Simulation summary

At the r²SCAN with half a core hole level, an O atom (neighbours Ga at 1.90 Å (which has 4 O), In at 2.13 Å (5 O), In at 2.23 Å (6 O), In at 2.43 Å (6 O)) in low-density amorphous InGaZnO4 (4.75 g/cm³) (defect-free, quenched sample 8, rearranged to a lower-energy structure, broadened by 1 eV, energy axis aligned to the experimental ZnO peak) (remark: such values missed their lab check; a learned potential made the glass) shows an onset of the O K-edge absorption (where the cross-section reaches 0.25 Mb) of 531.89 eV, a centroid of the O K-edge absorption (over 528 to 548 eV) of 538.70 eV, a peak energy of the O K-edge absorption (1st of 3 peaks) of 535.8 eV, a peak energy of the O K-edge absorption (2nd of 3 peaks) of 540.2 eV and a peak energy of the O K-edge absorption (3rd of 3 peaks) of 546.1 eV.